Calculated properties

Formula & System & Functional & Remark & Upper bound of the ALD temperature window, 50–400 °C scan [°C] \\
\hline
thermal ALD of Ni on Ni(111) using Ni(CH2CHCH2)Cp followed by NH$_3$ and then H$_2$ & doses: 10 Pa for 2 s then 100 Pa for 10 s then 100 Pa for 10 s, with 5 s purges & a mean-field microkinetic model on rev-vdW-DF2 (worse than guessing on published processes) & this model missed its lab check; the model has no sink for the precursor's carbon, so any that stays limits growth; no sign that the precursor is stable; the precursor may go on decomposing, so the real window may end far lower; the film may be impure & 400 \\